Calculated properties

Compound  Space group  Method  Remark  Mixing energy relative to TaNbN$_{2}$ and TaNbC$_{2}$ in the Pm structure [meV/atom]
Ta$_{3}$Nb$_{3}$C$_{4}$N$_{2}$  Pm  TPSS  doubtful: it includes the strain energy of another functional's geometry  -10.89